Formula & Case & Functional & Result \\
\hline
an isolated pair of neutral Ne and Nb atoms & lowest electronic state found, positive if the Nb end is positive & scalar-relativistic r²SCAN & dipole moment at a separation of 0.5 Å -4.10 D; dipole moment at a separation of 0.6 Å 0.66 D; dipole moment at a separation of 0.7 Å 0.94 D; dipole moment at a separation of 0.8 Å 0.12 D; dipole moment at a separation of 0.9 Å -1.05 D; dipole moment at a separation of 1 Å -1.75 D \\
gaseous Ru(NH2)Cp & - & ωB97X-D3(BJ) & molecular dipole moment 0.41 D \\